Hf2AlNaO6 (space group R3) was studied in DFT-HSE06, where its volume equals 11 Å³/atom.